| Formula | Symmetry | Case | Theory | Remark | Initial-state O 1s binding-energy shift from the perfect crystal (one atom 2.3 Å from the defect's centre) [eV] | Initial-state O 1s binding-energy shift from the perfect crystal (one atom 3.6 Å from the defect's centre) [eV] | Initial-state O 1s binding-energy shift from the perfect crystal (one atom 4.3 Å from the defect's centre) [eV] |
|---|---|---|---|---|---|---|---|
| monoclinic HfO2 | P21/c | Tc on Hf's site, charge +3 | r²SCAN | such values missed their lab check | 0.73 | 0.51 | 0.81 |